## Au2Mg (I4/mmm), (110)-oriented surface
r2SCAN results
specific surface energy: 0.8 J m⁻²